Compound & Symmetry & System & Method & Remark & Result & experimental value \\
\hline
Cd2Ta2O7 & Fd-3m & +1% uniaxial strain along [110] & HSE06@PBE & - & calculated smallest valence-to-conduction band gap at the same k-point 4.062 eV & - \\
rutile F₂Zn & - & - & LDA & - & directionally averaged hole effective mass (harmonic mean) 2.714 m_e & - \\
rhombohedral AgAlGe₂O₆ & R3̄ & - & PBEsol & - & CBM effective mass 0.36 m_e & - \\
tetragonal Al₂Se₄Zn & I4̄ & - & PBE & - & static k value 9.2 & - \\
orthorhombic O₁₆Si₃Sn₉ & C222 & - & r2SCAN & - & enthalpy of formation -1.83 eV per atom & - \\
Bi2FeAlO6 & R3 & +2.25% uniaxial strain along [0001] & PBEsol & not the ground state & average lateral strain -0.318 % & - \\
hexagonal CdTe & P6₃mc & - & PBEsol+D3(BJ) & - & Voigt–Reuss–Hill shear modulus 11.66 GPa; Young's modulus (Voigt–Reuss–Hill average) 32.25 GPa; elastic stiffness c11 62.45 GPa; elastic stiffness c12 41.52 GPa; elastic stiffness c13 33.64 GPa & CdTe (F-43m): shear modulus = 14.2 GPa, Young's modulus = 38.4 GPa \\
rhombohedral B₂NP & R3m & uniaxial strain ε = +2.4% along [0001] & PET-MAD-S 1.6 (machine-learned potential) & - & cell volume per atom 9.0 Å3/atom & - \\
Ba2AlTaO6 & Fm-3m & started as Fm-3m & MACE-MPA-0 (machine-learned potential) & - & enthalpy of formation -3.14 eV per atom & - \\
tetragonal AgAuSn & I4/mmm & - & r2SCAN & - & enthalpy of formation -0.07 eV per atom & - \\
monoclinic CGe₃Si₃Sn & Pm & +2% equibiaxial strain in (001) & optB88-vdW & - & DOS near EF (about ±0.2 eV) 0.135 states/eV per atom & - \\
trigonal Ga₃InSe₄ & P3m1 & uniaxial strain ε = -0.75% along [112̄0] & PBE0@PBE & - & calculated smallest valence-to-conduction band gap at the same k-point 1.983 eV & - \\